With LAK on r2SCAN geometries, we obtain for an O atom (bonded to 2 In and 2 Zn at 1.96 to 2.42 Å) in amorphous indium zinc oxide with an atomic In:Zn ratio of 2:1 (pristine structure from quench run 7) (remark: such values missed their lab check; a learned potential made the glass) a C_Q (e²qQ/h) of ¹⁷O of -1.53 MHz.
Calculations on an O atom (bonded to 3 Ga; 3.78 Å from the defect) at an O vacancy holding one H (charge -1; as H on metal; the missing O was bonded to 1 In and 2 Ga; nearest metals Ga at 1.8 Å, Ga at 2.0 Å, In at 2.5 Å, Zn at 3.3 Å and Ga at 3.4 Å) in In-Ga-Zn oxide (amorphous, 1:4:1 metal atomic ratio) with r2SCAN meta-GGA (remark: such values missed their lab check; a learned potential made the glass; it may ionize in a larger cell; metals trap two of the electrons, and in HSE06 such forms are almost never as stable as charge +1) yield a C_Q (e²qQ/h) of ¹⁷O of 5.03 MHz and an electric-field-gradient (EFG) asymmetry η of 0.74.
Calculations on an O atom (bonded to 4 Zn; 3.19 Å from the defect) at interstitial H (charge +1; as a hydroxyl; nearest metals Zn at 2.4 Å, Ga at 2.5 Å, Zn at 2.6 Å, Zn at 2.6 Å and Zn at 2.8 Å) in amorphous Ga-Zn oxide (Ga:Zn = 1:5) with HSE06 on r2SCAN geometries (remark: such values missed their lab check; a learned potential made the glass; includes a lasting rearrangement of the glass) yield a C_Q (e²qQ/h) of ¹⁷O of 2.75 MHz.
With LAK on r2SCAN geometries, we obtain for an O atom (bonded to 1 Ga and 3 Zn; 2.96 Å from the defect) at interstitial H (charge -1; as H on metal; nearest metals Zn at 1.6 Å, In at 2.2 Å, Zn at 2.6 Å, Ga at 2.7 Å and Ga at 3.1 Å) in In-Ga-Zn oxide (amorphous, 1:3:6 metal atomic ratio) (remark: such values missed their lab check; a learned potential made the glass; usually not the lowest form at this charge; includes a lasting rearrangement of the glass) a C_Q (e²qQ/h) of ¹⁷O of 2.87 MHz.
Calculations on an O atom (bonded to 1 In and 2 Ga; to 2 In and 2 Ga without the defect; 2.45 Å from the defect) at an O vacancy holding two H (charge +2; as one H on metal and a hydroxyl; the missing O was bonded to 3 In and 1 Ga; nearest metals In at 2.1 Å, In at 2.2 Å, Ga at 2.4 Å, In at 2.4 Å and Ga at 3.7 Å) in In-Ga-Zn oxide (amorphous, 3:2:1 metal atomic ratio) with LAK on r2SCAN geometries (remark: such values missed their lab check; a learned potential made the glass; the sign means little, as η is near 1) yield a C_Q (e²qQ/h) of ¹⁷O of 3.33 MHz.
Calculations on an O atom (bonded to 3 Ga; 2.97 Å from the defect) at an O vacancy holding two H (charge 0; as two H on metals; the missing O was bonded to 2 Ga and 2 Zn; nearest metals Ga at 2.2 Å, Ga at 2.4 Å, Zn at 2.5 Å, Zn at 2.6 Å and Ga at 3.6 Å) in amorphous gallium zinc oxide with an atomic Ga:Zn ratio of 2:1 with LAK on r2SCAN geometries (remark: such values missed their lab check; a learned potential made the glass; the sign means little, as η is near 1) yield a C_Q (e²qQ/h) of ¹⁷O of 4.42 MHz.
With r2SCAN meta-GGA, we obtain for an O atom (bonded to 1 In, 1 Ga and 2 Zn; 3.21 Å from the defect) at interstitial H (charge +1; as a hydroxyl; nearest metals Zn at 2.4 Å, Zn at 2.5 Å, In at 2.5 Å, Ga at 2.7 Å and In at 2.7 Å) in amorphous In-Ga-Zn oxide (In:Ga:Zn = 2:1:3) (remark: such values missed their lab check; a learned potential made the glass; includes a lasting rearrangement of the glass) a C_Q (e²qQ/h) of ¹⁷O of 1.66 MHz and an electric-field-gradient (EFG) asymmetry η of 0.67.
Calculations on an O atom (bonded to 4 In; 3.35 Å from the defect) at an O vacancy (charge 0; the missing O was bonded to 4 In; nearest metals In at 1.8 Å, In at 2.0 Å, In at 2.4 Å, In at 2.7 Å and In at 3.6 Å) in amorphous In-Ga-Zn oxide (In:Ga:Zn = 4:1:1) with LAK on r2SCAN geometries (remark: such values missed their lab check; a learned potential made the glass; it may ionize in a larger cell) yield a C_Q (e²qQ/h) of ¹⁷O of -2.49 MHz.
With HSE06 on r2SCAN geometries, we obtain for an O atom (bonded to 1 In, 1 Ga and 1 Zn; to 1 In, 2 Ga and 1 Zn without the defect; 2.70 Å from the defect) at an O vacancy (charge 0; the missing O was bonded to 1 In and 2 Zn; nearest metals Zn at 1.6 Å, Zn at 1.7 Å, In at 1.8 Å, Zn at 2.8 Å and In at 3.0 Å) in amorphous In-Ga-Zn oxide (In:Ga:Zn = 1:1:4) (remark: such values missed their lab check; a learned potential made the glass) a C_Q (e²qQ/h) of ¹⁷O of 4.36 MHz.
With r2SCAN meta-GGA, we obtain for an O atom (bonded to 3 Ga; 3.93 Å from the defect) at interstitial H (charge -1; as a hydroxyl; nearest metals Ga at 2.3 Å, Ga at 2.5 Å, Ga at 2.6 Å, Ga at 2.7 Å and Ga at 2.7 Å) in amorphous indium gallium oxide with an atomic In:Ga ratio of 1:5 (remark: such values missed their lab check; a learned potential made the glass; metals trap two of the electrons, and in HSE06 such forms are almost never as stable as charge +1; includes a lasting rearrangement of the glass) a C_Q (e²qQ/h) of ¹⁷O of 5.55 MHz and an electric-field-gradient (EFG) asymmetry η of 0.15.
With LAK on r2SCAN geometries, we obtain for an O atom (bonded to 2 In and 1 Zn; to 3 In and 1 Zn without the defect; 3.02 Å from the defect) at an O vacancy (charge 0; the missing O was bonded to 1 In and 3 Zn; nearest metals Zn at 1.6 Å, Zn at 2.1 Å, Zn at 2.3 Å, In at 2.6 Å and Zn at 3.3 Å) in amorphous In-Zn oxide (In:Zn = 1:5) (remark: such values missed their lab check; a learned potential made the glass) a C_Q (e²qQ/h) of ¹⁷O of 3.69 MHz.
Calculations on an O atom (bonded to 3 In and 1 Zn; 3.49 Å from the defect) at an O vacancy holding one H (charge +1; as H on metal; the missing O was bonded to 2 In and 2 Zn; nearest metals Zn at 2.0 Å, In at 2.1 Å, Zn at 2.1 Å, In at 2.5 Å and Zn at 2.9 Å) in amorphous In-Zn oxide (In:Zn = 1:2) with HSE06 on r2SCAN geometries (remark: such values missed their lab check; a learned potential made the glass; the sign means little, as η is near 1) yield a C_Q (e²qQ/h) of ¹⁷O of -2.68 MHz.
With HSE06 on r2SCAN geometries, we obtain for an O atom (bonded to 4 In; 3.44 Å from the defect) at an O vacancy (charge +2; the missing O was bonded to 2 In and 1 Ga; nearest metals In at 2.2 Å, In at 2.3 Å, Ga at 2.8 Å, Ga at 3.3 Å and Ga at 3.5 Å) in amorphous In-Ga oxide (In:Ga = 1:2) (remark: such values missed their lab check; a learned potential made the glass; includes a lasting rearrangement of the glass) a C_Q (e²qQ/h) of ¹⁷O of 5.06 MHz.
With r2SCAN meta-GGA, we obtain for an O atom (bonded to 1 In, 1 Ga and 1 Zn; 3.28 Å from the defect) at interstitial H (charge -1; as a hydroxyl; nearest metals Ga at 2.6 Å, Ga at 2.7 Å, In at 2.9 Å, Ga at 3.0 Å and Ga at 3.4 Å) in amorphous InGaZnO4 (a-InGaZnO4) (remark: such values missed their lab check; a learned potential made the glass; metals trap two of the electrons, and in HSE06 such forms are almost never as stable as charge +1; includes a lasting rearrangement of the glass) a C_Q (e²qQ/h) of ¹⁷O of 5.50 MHz and an electric-field-gradient (EFG) asymmetry η of 0.35.
With LAK on r2SCAN geometries, we obtain for an O atom (bonded to 3 Ga at 1.86 to 1.91 Å) in amorphous Ga2O3 (a-Ga2O3) (pristine structure from quench run 7) (remark: such values missed their lab check; a learned potential made the glass) a C_Q (e²qQ/h) of ¹⁷O of 7.08 MHz.
With r2SCAN meta-GGA, we obtain for an O atom (bonded to 1 In and 3 Zn; 3.16 Å from the defect) at an O vacancy with one H 3.9 Å away (charge -1; as H on metal; the missing O was bonded to 1 In and 3 Zn; the metals nearest to the vacant site are Zn at 1.5 Å, Zn at 1.7 Å, Zn at 1.8 Å, Zn at 2.6 Å and Zn at 2.9 Å) in amorphous In-Zn oxide (In:Zn = 1:3) (remark: such values missed their lab check; a learned potential made the glass; metals trap two of the electrons, and in HSE06 such forms are almost never as stable as charge +1) a C_Q (e²qQ/h) of ¹⁷O of -0.96 MHz and an electric-field-gradient (EFG) asymmetry η of 0.26.
Calculations on an O atom (bonded to 4 In; 3.43 Å from the defect) at an O vacancy (charge +2; the missing O was bonded to 2 In and 1 Zn; nearest metals Zn at 1.9 Å, In at 2.2 Å, In at 2.3 Å, In at 3.2 Å and In at 3.5 Å) in In-Ga-Zn oxide (amorphous, 10:1:1 metal atomic ratio) with HSE06 on r2SCAN geometries (remark: such values missed their lab check; a learned potential made the glass) yield a C_Q (e²qQ/h) of ¹⁷O of 3.31 MHz.
Calculations on an O atom (of a hydroxyl; neighbours Zn at 2.18 Å (which has 5 O), In at 2.24 Å (5 O), In at 2.25 Å (5 O); H at 0.986 Å; 0.99 Å from the defect) at interstitial H (charge +1; as a hydroxyl; nearest metals Zn at 2.3 Å, Zn at 2.3 Å, Zn at 2.6 Å, In at 2.6 Å and In at 2.8 Å) in amorphous indium zinc oxide with an atomic In:Zn ratio of 1:1 with HSE06 on r2SCAN geometries (remark: such values missed their lab check; a learned potential made the glass) yield a C_Q (e²qQ/h) of ¹⁷O of -4.46 MHz and an electric-field-gradient (EFG) asymmetry η of 0.69.
Calculations on an O atom (bonded to 1 In and 2 Ga; 3.04 Å from the defect) at an O vacancy (charge +2; the missing O was bonded to 3 In and 1 Ga; nearest metals Ga at 2.0 Å, In at 2.3 Å, In at 2.7 Å, In at 2.8 Å and In at 3.1 Å) in amorphous In-Ga oxide (In:Ga = 3:1) with LAK on r2SCAN geometries (remark: such values missed their lab check; a learned potential made the glass) yield a C_Q (e²qQ/h) of ¹⁷O of 5.12 MHz.
With LAK on r2SCAN geometries, we obtain for an O atom (bonded to 2 In, 1 Ga and 1 Zn; 3.99 Å from the defect) at interstitial H (charge +1; as a hydroxyl; nearest metals Zn at 2.4 Å, In at 2.5 Å, Zn at 2.7 Å, In at 2.8 Å and Ga at 2.8 Å) in In-Ga-Zn oxide (amorphous, 3:1:2 metal atomic ratio) (remark: such values missed their lab check; a learned potential made the glass; the sign means little, as η is near 1) a C_Q (e²qQ/h) of ¹⁷O of 2.13 MHz.
With HSE06 on r2SCAN geometries, we obtain for an O atom (bonded to 3 In and 1 Ga; 2.96 Å from the defect) at an O vacancy (charge 0; the missing O was bonded to 2 In and 2 Ga; nearest metals Ga at 1.6 Å, In at 1.8 Å, In at 2.5 Å, Ga at 2.8 Å and Zn at 2.9 Å) in In-Ga-Zn oxide (amorphous, 2:3:1 metal atomic ratio) (remark: such values missed their lab check; a learned potential made the glass; the sign means little, as η is near 1) a C_Q (e²qQ/h) of ¹⁷O of 3.02 MHz.
Calculations on an O atom (bonded to 1 In, 1 Ga and 1 Zn; 3.14 Å from the defect) at interstitial H (charge -1; as H on metal; nearest metals Ga at 1.6 Å, Zn at 2.2 Å, Zn at 2.6 Å, Ga at 3.1 Å and Ga at 3.2 Å) in In-Ga-Zn oxide (amorphous, 1:2:1 metal atomic ratio) with HSE06 on r2SCAN geometries (remark: such values missed their lab check; a learned potential made the glass; usually not the lowest form at this charge; includes a lasting rearrangement of the glass) yield a C_Q (e²qQ/h) of ¹⁷O of 5.61 MHz.
With r2SCAN with semicore states, we obtain for an O atom (bonded to 2 In, 1 Ga and 1 Zn at 1.92 to 2.21 Å) in amorphous In-Ga-Zn oxide (In:Ga:Zn = 3:1:1) (defect-free, quenched sample 6) (remark: such values missed their lab check; a learned potential made the glass) a C_Q (e²qQ/h) of ¹⁷O of 1.77 MHz.
With r2SCAN meta-GGA, we obtain for an O atom (bonded to 4 In; 3.71 Å from the defect) at an O vacancy (charge 0; the missing O was bonded to 2 In and 1 Zn; nearest metals In at 1.2 Å, In at 2.1 Å, Zn at 2.2 Å, Zn at 3.1 Å and In at 3.4 Å) in amorphous indium zinc oxide with an atomic In:Zn ratio of 5:1 (remark: such values missed their lab check; a learned potential made the glass) a C_Q (e²qQ/h) of ¹⁷O of 3.56 MHz and an electric-field-gradient (EFG) asymmetry η of 0.26.